- CaMg₁₄Zr in #187, Zr_{Mg} (q = 0) center (next to 10 Mg and 2 Zr), 32-atom cell: r²SCAN average outward displacement of the defect's nearest neighbors -0.004 Å, largest displacement of a host atom 0.051 Å
- La₅CS₄, thin film exposing the (110) face, about 13 Å thick ({210} on the underlying cubic axes): vdW-DF2 electronic density of states near the Fermi level (within about 0.2 eV) 0.574 states/eV per atom
- Ge2SSe in P21/c, sheet, 1 layer: TASK conduction band minimum below the vacuum level 2.7 eV
- YSc₂Te₄ (001) in #12, 6.4 Å film: SevenNet-l3i5 (machine-learned potential) surface formation energy 0.8 J m⁻²
- AlB₂ (aluminum diboride) in #191, Zr_{Al} center, 1 in 18: HSE06 electronic density of states near the Fermi level (within about 0.4 eV) 0.090 states/eV per atom
- Y₆Zn₃Si₂Ge in #12: r²SCAN average nearest-neighbor distance around Si (CN = 8) 3.060 Å, average nearest-neighbor distance around Ge (CN = 8) 3.071 Å
- La₃ZnN, thin film exposing the (112̄0) face, about 11 Å thick (on the ordered crystal's own axes), with Lu for the outermost La: SG4 work function 2.5 eV
- Rb₃PtH₅ in #127, Rbᵢ (q = 0) center, 36-atom cell, from the pure elements: PET-OMat-S (machine-learned potential) formation energy 0.8 eV